{"compound": "α-cristobalite SiO2(101) with 4.9 single silanols per nm²", "system": "band of the Si-O stretch of OH bonded to Hf and Si (one mode per cell) at the reacting site after the step O-HfCl3* + H2S → O-HfCl2(SH)* + HCl (earlier: HfCl4 binds at O-H and loses Cl as HCl), 1.6 nm² cell", "method": "PBEsol", "remark": "not checked against measurements; the product may have lower forms; rough, from few k-points", "IIR per cell (in-plane, x + y) [km/mol]": 240}